First-principles data

4H-carborundum, Y incorporated on the C sublattice, 4H lattice with 1·10²⁰ cm⁻³ Y_C(k) centers, off-site geometry, +2 charge state, 1 unpaired electron each, ignoring phonon scattering by electrons and holes, average over x, y and z / r²SCAN + T-matrix and Boltzmann transport (remark: this method missed its lab check on dopants that give free carriers; the defect's scattering is probably a little low; leaves out scattering by the defect's spin or reorientation) / phonon thermal conductivity at 300 K with defect-induced force-constant changes but no mass difference 165 W/m·K